Simulation summary

With r2SCAN, we obtain for Bi substituting for Ge (site 1 of 4) in Ge4C (P-1) (1 in 24) an a of 3.780 Å, a b of 5.295 Å, a unit cell dimension c of 9.820 Å, a mean dopant–neighbour distance over the 2 closest atoms of 2.509 Å and a change in average atomic volume of 3.149 %.

Calculations on O at the N position (ON) in Fe1 Ga1 Mn6 N2 (Fm-3m, #225) (1/8 substitution) with r2SCAN yield an a of 7.875 Å, a mean dopant–neighbour distance over the 6 closest atoms of 2.000 Å and a change in average atomic volume of 0.389 %.